First-principles data

[r²SCAN] Zr6ON5 [C2/m]: product of resistivity and electron mean free path along the least favourable axis = 11.3 ×10⁻¹⁶ Ω m²
[r2SCAN+U] La3Ti4O12 [Amm2, No. 38]: principal EFG component V_zz at the Ti site = 1.47 ×10²¹ V/m², (V_xx − V_yy)/V_zz at the Ti site = 0.76, Ti quadrupolar coupling magnitude = 8.77 MHz, highest pure quadrupole resonance frequency of titanium = 1.76 MHz
[r²SCAN] Ni2Cu [Immm, No. 71]: visible light transmittance of a 10 nm film = 24 %, hyperbolic spectral bandwidth Δ(ħω) = 0.00 eV, mean ε2 over 800–2500 nm (interband only, no Drude term) = 36
[r²SCAN] Hf3Ti3GaSb2 [P-62m, No. 189]: real part ε_1 of the complex permittivity for 633 nm light = 0.04, imaginary dielectric function ε_2(633 nm) = 19